DFT results

| formula | symmetry | case | functional | result |
|---|---|---|---|---|
| NbGe | Immm, orthorhombic | +1.5% uniaxial strain parallel to [100] | PBEsol | density of states within about 0.2 eV of the Fermi energy 0.300 states/eV per atom; mean Fermi velocity ⟨vF⟩ 3.227 10⁵ m/s; strain-induced change in total energy 1.369 meV per atom; uniaxial normal stress (compression negative) 1.991 GPa |
| tetragonal AgInS2 | - | biaxial ε∥ = +0.75%, (001) plane | PBEsol | strain-induced change in total energy 0.382 meV per atom; average in-plane normal stress (+ tensile, − compressive) 0.339 GPa |